SnZrBr₆ (tin zirconium bromide) (space group #148), (112̄0) slab, 10.2 Å thick film
functional: hybrid DFT (HSE06)
surface energy γ: 0.09 J m⁻²